Calculated properties

Q: What does MACE-MPA-0 (machine-learned potential) give for the (110) surface of ScNbGa2 in P4/mmm (6.1 Å film)?
A: The surface energy is 1.3 J/m².

Task: estimate the PET-OMat-S (machine-learned potential) result for a (110)-oriented Fe$_{5}$PtNi$_{4}$ surface in P4/mmm (thickness t = 7.2 Å).
Answer: surface energy 2.3 J/m²